Calculated properties

Within r²SCAN+rVV10, tricarbonyl(trimethylenemethane)ruthenium adsorbed on monoclinic HfO2(001) after amination to coverages of 3.8 nm⁻² bridging NH2 and 3.8 nm⁻² bridging OH (1.06 nm² supercell) (remark: not checked against measurements; a lower, reacted state exists; the slab has a lower form) is found to have a molecular adsorption energy (negative if bound) of -0.68 eV. The reaction Ge-H* + MoF6 → Ge-MoF5* + HF on H-terminated Si0.5Ge0.5(100)-(2×1) (one H per dimer atom) (1.22 nm² supercell) was studied in HSE06-D3(BJ)//r²SCAN+rVV10 (remark: r2SCAN+rVV10 missed its lab check on barriers; a higher saddle may lie on the way; one random arrangement of the alloy; the path was followed in a higher electronic state), where its transition-state energy (relative to the separated reactants) equals 0.84 eV. Within transition-state theory on optB88-vdW//r²SCAN+rVV10, the reaction [C4H9S]* + HfCp(OMe)3 → OMe* + [C4H9S]Hf(C5H5)(OMe)2 (HfCp(OMe)3 = (cyclopentadienyl)trimethoxohafnium) at a full inhibitor layer of butanethiol (bound by BuSH → C4H9S* + ½ H2; 6.1 per nm²) on clean (111) facet of Cu (surface cell area 1.48 nm², p = 10 Pa) (remark: not checked against measurements; a surface atom is drawn up, over an unknown barrier; an inhibitor lifts off the surface, over an unknown barrier; from a constrained structure, not a true saddle; the final products' energy is unknown; with estimated vibrations) is found to have a log10 of the net rate per site in s⁻¹, ignoring competing reactions (150 °C) of -37.3, a log10 of the net rate per site in s⁻¹, ignoring competing reactions (250 °C) of -31.0 and a log10 of the net rate per site in s⁻¹, ignoring competing reactions (350 °C) of -26.6. The reaction N-H* + MoO2Cl2 → N-MoO2Cl* + HCl at a full inhibitor layer of octylphosphonic acid (bound by OctPO3H2 + NH2* → PC8H18O3* + NH3; 4.3 per nm²) on amorphous Si3N4 with 4.3 NH2 and 4.3 NH per nm² (1.16 nm² cell) was studied in r²SCAN+rVV10 (remark: not checked against measurements; from a constrained structure, not a true saddle; its edge-sharing tetrahedra may be unusually reactive; one patch of a glass that a learned potential made; other bonds change too; the slab has a lower form; the true top may be higher), where its transition-state energy (relative to the separated reactants) equals 1.19 eV and its activation barrier (from the adsorbed state) equals 1.57 eV. Within transition-state theory on optB88-vdW//r²SCAN+rVV10, tricarbonyl(trimethylenemethane)ruthenium adsorbed on a full inhibitor layer of butanethiol (bound by BuSH + NH2* → C4H9S* + NH3; 3.4 per nm²), less one molecule per cell, on (2×1)-reconstructed Si(100) with each dimer capped by one NH2 and one H (NH2 groups all on the same side of the row) (1.18 nm² supercell) (remark: not checked against measurements; with estimated vibrations) is found to have a Arrhenius activation energy of molecular desorption (250 °C) of 0.70 eV, a log10 of the rate constant of molecular desorption in s⁻¹ (150 °C) of 9.1, a log10 of the rate constant of molecular desorption in s⁻¹ (250 °C) of 10.8 and a log10 of the rate constant of molecular desorption in s⁻¹ (350 °C) of 11.8. The reaction Ru(tmm)(CO)3 → Ru(tmm)(CO)2* + CO* (Ru(tmm)(CO)3 = tricarbonyl(trimethylenemethane)ruthenium) at a full inhibitor layer of aniline (bound by aniline → C6H6N* + ½ H2; 4.0 per nm²), less one molecule per cell, on Ru(0001) surface covered by a quarter monolayer of oxygen on hcp sites in a (2×2) pattern (surface cell area 1.76 nm², p = 10 Pa) was studied in transition-state theory on r²SCAN+rVV10 (remark: not checked against measurements; a higher saddle may lie on the way; from a constrained structure, not a true saddle; the product can fall back, so it assumes a further step that takes 1 s; the top may be a constrained point on the way into the layer; with estimated vibrations), where its log10 of the net rate per site in s⁻¹, ignoring competing reactions (150 °C) equals -1.9, its log10 of the net rate per site in s⁻¹, ignoring competing reactions (250 °C) equals -4.6 and its log10 of the net rate per site in s⁻¹, ignoring competing reactions (350 °C) equals -6.4. The reaction Ru(tmm)(CO)3 → Ru(tmm)(CO)2* + CO* (Ru(tmm)(CO)3 = tricarbonyl(trimethylenemethane)ruthenium) at a full inhibitor layer of isopropanol (bound by iPrOH → C3H7O* + ½ H2; 5.0 per nm²), less one molecule per cell, on clean TiN(100) surface (1.78 nm² supercell) was studied in r²SCAN+rVV10 (remark: not checked against measurements; from a constrained structure, not a true saddle; the top may be a constrained point on the way into the layer), where its transition-state energy (relative to the separated reactants) equals 0.65 eV and its shift of the transition-state energy by the inhibitor (inhibited less uninhibited surface, each at its best site) equals 1.42 eV. Within transition-state theory on r²SCAN+rVV10, the reaction O-H* + HfCp2Cl2 → O-Hf(C5H5)Cl2* + CpH (HfCp2Cl2 = dichlorobis(cyclopentadienyl)hafnium) on hydroxylated monoclinic ZrO2(-111), with 4.5 bridging OH per nm² (1.33 nm² cell, gas at 10 Pa) (remark: this method missed its lab check on sticking probabilities; a higher saddle may lie on the way; a lower path may exist; other bonds change too) is found to have a log10 of the reverse rate constant in s⁻¹ (250 °C) of 9.5 and a log10 of the reaction probability per collision (250 °C) of -0.1.